{"formula": "a-In-Ga-O (cation ratio In:Ga = 1:5)", "case": "O atom (bonded to 2 In and 2 Ga; 3.24 Å from the defect) at interstitial H (charge -1; as H on metal; nearest metals Ga at 1.6 Å, Ga at 2.1 Å, In at 2.9 Å, Ga at 3.0 Å and Ga at 3.0 Å)", "xc": "HSE06 on r2SCAN geometries", "remark": "such values missed their lab check; a learned potential made the glass; usually not the lowest form at this charge", "electric quadrupole coupling constant C_Q of the O-17 nucleus [MHz]": 1.61}
{"formula": "amorphous 1:3:6 indium-gallium-zinc oxide", "case": "O atom (bonded to 1 In and 3 Zn; 3.54 Å from the defect) at an O vacancy holding two H (charge +2; as one H on metal and a hydroxyl; the missing O was bonded to 1 Ga and 3 Zn; nearest metals Ga at 1.6 Å, Zn at 2.1 Å, Zn at 2.1 Å, Zn at 2.6 Å and In at 3.4 Å)", "xc": "DFT (r2SCAN)", "remark": "such values missed their lab check; a learned potential made the glass", "electric quadrupole coupling constant C_Q of the O-17 nucleus [MHz]": -2.56, "EFG asymmetry parameter η": 0.30}
{"formula": "a-Ga-Zn-O (cation ratio Ga:Zn = 2:1)", "case": "O atom (bonded to 2 Ga and 1 Zn; 3.11 Å from the defect) at an O vacancy (charge 0; the missing O was bonded to 2 Ga and 1 Zn; nearest metals Ga at 1.4 Å, Ga at 1.6 Å, Zn at 2.4 Å, Ga at 3.1 Å and Ga at 3.3 Å)", "xc": "DFT (r2SCAN)", "remark": "such values missed their lab check; a learned potential made the glass", "electric quadrupole coupling constant C_Q of the O-17 nucleus [MHz]": 4.19, "EFG asymmetry parameter η": 0.11}
{"formula": "amorphous 2:3:1 indium-gallium-zinc oxide", "case": "O atom (bonded to 1 In and 2 Ga; 2.61 Å from the defect) at an O vacancy holding one H (charge -1; as H on metal; the missing O was bonded to 1 In, 2 Ga and 1 Zn; nearest metals Zn at 1.6 Å, Ga at 2.0 Å, Ga at 2.1 Å, In at 2.5 Å and Ga at 2.9 Å)", "xc": "LAK on r2SCAN geometries", "remark": "such values missed their lab check; a learned potential made the glass; it may ionize in a larger cell; metals trap two of the electrons, and in HSE06 such forms are almost never as stable as charge +1", "electric quadrupole coupling constant C_Q of the O-17 nucleus [MHz]": 4.92}